Calculated properties

Formula & Space group & Theory & Formation energy [eV/atom] & measured \\
\hline
PdMo2 & P21/m & DFT (r2SCAN) & 0.03 & - \\
AgTaF8 & Cmmm & r²SCAN+rVV10 & -2.52 & - \\
AlAu & P212121 & DFT (r2SCAN) & -0.38 & AlAu (phase not stated): formation enthalpy = -18.5 kcal/mol, or -0.401 eV/atom (298 K) \\
Ni11Zr36N12Po & Pmm2 & DFT (r2SCAN) & -1.03 & - \\